DFT results

Sc2AlN3 (Immm) by r2SCAN+D3(BJ) → V/N 10.3 Å³ per atom
MgSc$_{2}$GeO$_{6}$ (P2$_{1}$/c) by DFT (PBEsol) → V/N 10.0 Å³ per atom
TiNiGe$_{2}$ (Pmn2$_{1}$) by DFT (PBEsol) → V/N 14.3 Å³ per atom
Ta$_{2}$AsP (P$\bar{6}$m2) by PET-MAD-S 1.6 (machine-learned potential) → V/N 16.5 Å³ per atom